Computed values

crystal & system & theory & bond length from Ru to the ligand's phosphoryl O [Å] & shortest bond length from Ru to water [Å] & longest bond length from Ru to water [Å] \\
\hline
[Ru(HPO$_4$)(H$_2$O)$_5$]⁺ dissolved in water & octahedral, doublet, ligand bound by 1 phosphoryl O, protonated at phosphoryl O; ligand, in any protonation state: phosphate & B3LYP-D4/C-PCM with no outer waters & 1.973 & 2.048 & 2.097 \\